Simulation summary

## tetragonal Co5Ta4 (space group I4/mmm, No. 139), (100) surface, 8.0 Å slab
WC results
mean density of states in a window of roughly ±0.2 eV centred on EF: 0.997 states/eV per atom

## BiCoO3 (space group Pnma), (001) surface, 10.6 Å film
DFT (PBEsol) results
remark: doubtful: this method may have relaxed the cell to another structure than the given one
mean density of states in a window of roughly ±0.2 eV centred on EF: 0.496 states/eV per atom